Calculated properties

Task: estimate the rev-vdW-DF2 result for the bond-breaking step HCOOH* → HCOO* + hydrogen adatom on iridium (211) with a preadsorbed CO density of 9.1 nm⁻² (1.09 nm² of surface per periodic cell).
Answer: d(O–H) at the transition state for the bond being cleaved 1.45 Å, ν<sub>imag</sub> of the transition state (magnitude, slab frozen) 665 cm⁻¹, net adsorbate charge at the transition state from Bader analysis -0.26 e and ZPVE correction to the forward barrier height -0.23 eV

Task: estimate the rev-vdW-DF2 result for H<sub>2</sub>O(a) → OH(a) + H(a) on HfN(100)-Hf/N.
Answer: d(O–H) at the transition state for the bond being cleaved 1.26 Å, ν<sub>imag</sub> of the transition state (magnitude, slab frozen) 1159 cm⁻¹, net adsorbate charge at the transition state from Bader analysis -0.18 e and ZPVE correction to the forward barrier height -0.11 eV

Task: estimate the rev-vdW-DF2 result for the reaction CH<sub>3</sub>OH* + Br* → CH<sub>3</sub>O* + HBr* on the W(110) surface.
Answer: d(O–H) at the transition state for the bond being cleaved 2.71 Å, d(H–Br) at the transition state for the incipient bond 1.50 Å, ν<sub>imag</sub> of the transition state (magnitude, slab frozen) 26 cm⁻¹, net adsorbate charge at the transition state from Bader analysis -0.71 e and ZPVE correction to the forward barrier height -0.16 eV

Task: estimate the rev-vdW-DF2 result for *H<sub>2</sub>O → *OH + *H on Mo(321) predosed with chlorine to 7.2 atoms nm⁻² (1.11 nm² of surface per periodic cell).
Answer: d(O–H) at the transition state for the bond being cleaved 1.28 Å, ν<sub>imag</sub> of the transition state (magnitude, slab frozen) 1405 cm⁻¹, net adsorbate charge at the transition state from Bader analysis -0.37 e and ZPVE correction to the forward barrier height -0.18 eV

Q: What does rev-vdW-DF2 give for CH<sub>3</sub>OH(a) → CH<sub>3</sub>O(a) + H(a) on Ru(10-15) precovered with 2.2 trimethylenemethane/nm² (1.35 nm² cell, tmm: trimethylenemethane) (remark: the layer has a lower arrangement that the search missed; counts from the reactant's rearranged layer; the top may be too high, as its layer is in a higher form than the reactant's; the search may have missed a lower arrangement of the layer)?
A: The d(O–H) at the transition state for the bond being cleaved is 1.32 Å, the ν<sub>imag</sub> of the transition state (magnitude, slab frozen) is 1274 cm⁻¹, the net adsorbate charge at the transition state from Bader analysis is -0.31 e and the ZPVE correction to the forward barrier height is -0.20 eV.

Task: estimate the rev-vdW-DF2 result for CH<sub>3</sub>OH* → CH<sub>3</sub>O* + H* on the Mo/Si-terminated (110) surface of tetragonal MoSi<sub>2</sub>.
Answer: d(O–H) at the transition state for the bond being cleaved 1.45 Å, ν<sub>imag</sub> of the transition state (magnitude, slab frozen) 1146 cm⁻¹, net adsorbate charge at the transition state from Bader analysis -0.58 e and ZPVE correction to the forward barrier height -0.21 eV